Calculated properties

Calculations on hcp Ru [P63/mmc] with r2SCAN yield a density of states within about 0.4 eV of the Fermi energy of 0.785 states/eV per atom.

With HISS+SOC, we obtain for a (110)-oriented Pb4SnSe5 surface [C2/m, No. 12] (8.1 Å thick layer) a calculated band-gap energy of 1.36 eV.